DFT results

We ran r²SCAN on B2 PdCu [Pm-3m] and found that its mean magnitude of the group velocity on the Fermi surface is 4.157 10⁵ m/s. We ran GGA-PBE on Hf2TaNbC4 [P4/mmm] and found that its ΔH_f is -0.82 eV per atom. When a (100) slab of PdNiSi2 [No. 4] (slab thickness = 13.4 Å) is calculated with GGA-PBE, the workfunction is 4.86 eV. We ran GGA-PBE on C(N) in ZrMoN2 [No. 187] (1 out of 18) and found that its energy of substitution is 0.63 eV.